| Compound | Space group | System | Functional | Volume change [%] |
|---|---|---|---|---|
| CaAgCuSi2 | I-4m2 | at 6 GPa | r2SCAN | -5.624 |
| GaPdSrBa | R3m | at 4 GPa | r2SCAN | -15.10 |
| ordered AlAs0.2Sb0.8 | R3m | at 1 GPa | r2SCAN | -1.634 |
| Al2InN3 | P3m1 | at 4.5 GPa | r2SCAN | -2.352 |
| Ru5TaSi4 | P4/mmm | at 8 GPa | r2SCAN | -2.689 |
| GaIn4AsSb4 | R3m | at 6 GPa | r2SCAN | -9.588 |
| Pt3Ir5 | P4/mmm | at 7.5 GPa | r2SCAN | -2.129 |
| SiBr4 | I-42m | at 2 GPa | HSE06+D3 | -20.61 |
| ordered BeSe0.25Te0.75 | P-4m2 | at 2 GPa | r2SCAN | -2.914 |
| Sb2S2Se | R-3m | at 3 GPa | HSE06+D3 | -7.622 |
| Zr2N2Te | P6_3/mmc | at 10 GPa | r2SCAN | -5.972 |
| TiIn2CaO6 | R3 | at 3 GPa | r2SCAN | -1.772 |
| ordered AlP0.5As0.5 | P-4m2 | at 2 GPa | r2SCAN | -2.256 |
| CdI2-type SiS2 | P-3m1 | at 1.5 GPa | r2SCAN+D3(BJ) | -3.864 |
| NiAs-type TiAs | P63/mmc | at 4 GPa | r2SCAN | -3.004 |
| Mg2NF | I4_1/amd | at 20 GPa | r2SCAN | -13.49 |
| Zn2SnSe4 | I-4 | at 6 GPa | r2SCAN | -10.79 |
| Ga3BP4 | R3m | at 10 GPa | PBEsol | -8.369 |
| Cd2OS | P3m1 | at 2 GPa | r2SCAN | -2.480 |
| Nb3ZrC3 | R3m | at 4.5 GPa | r2SCAN | -1.937 |
| ordered BeS0.5Se0.5 | P-4m2 | at 3 GPa | r2SCAN | -3.152 |
| GeSi5 | I-4m2 | at 2 GPa | r2SCAN | -2.036 |
| ordered Ge0.5Si0.5C | P-6m2 | at 3 GPa | r2SCAN+D3(BJ) | -7.938 |
| ReLi3O4 | I-42m | at 10 GPa | HSE06 | -13.15 |